Simulation summary

| formula | case | functional | remark | Si···N separation of the attacked centre and the leaving atom [Å] | distance between the attacked Si and the attacking H of the molecule [Å] | H···H distance (attacking atom of the molecule to transferred atom) [Å] | interatomic distance between the departing N and the migrating H [Å] |
|---|---|---|---|---|---|---|---|
| non-crystalline SiCN hydrogenated to 21 at.% H (cell formula Si46N32C26H28) | reaction Si-N + H2 → Si-H + H-N of one molecule with one Si-N bond, at one 1.74 Å bond picked as typical, with the attacked Si bonded to 2 N and 2 C, and the leaving N to 3 Si at angles of 90° and 129° to the bond, in the product | r²SCAN+rVV10 | the glass is a bond-switching model; other bonds change too; the attacked bond doesn't fully break | 1.90 | 1.63 | 1.86 | 1.03 |